Si-face 3C-SiC(111) terminated with 2/3 ML CN and 1/3 ML Sb under −2% strain by our DFT code (r²SCAN) => ionisation potential 9.18 eV, electron affinity 7.61 eV
⅔ H + ⅓ SH on Ge(111) by our DFT code (r²SCAN) => ionisation potential 4.75 eV, electron affinity 4.39 eV
H/OH/SH-terminated Si(111) (θ = 1/3 each, ε = −2%) by our DFT code (r²SCAN) => ionisation potential 4.82 eV, electron affinity 4.28 eV
Si(111) terminated with 1/3 ML each of CH₃, Cl and H at +2.5% strain by HSE06 hybrid DFT => ionisation potential 5.12 eV, electron affinity 4.16 eV
⅔ CH3 + ⅓ CN on Ge(111) at +1% strain by VASP (HSE06) => ionisation potential 5.56 eV
⅔ CN + ⅓ As on the C face of 3C-SiC(111) by our DFT code (r²SCAN) => ionisation potential 10.1 eV, electron affinity 8.42 eV
Si(111) terminated with 2/3 Br and 1/3 H under −1.7% strain by VASP (HSE06) => ionisation potential 5.55 eV, electron affinity 4.56 eV
mixed H/N-terminated 3C-SiC(111) (C face, H:N = 2:1, ε = −0.5%) by our DFT code (r²SCAN) => ionisation potential 4.68 eV, electron affinity 3.00 eV
Ge(111) terminated with 2/3 P and 1/3 Cl under +1.2% strain by HSE06 hybrid DFT => ionisation potential 5.84 eV, electron affinity 5.44 eV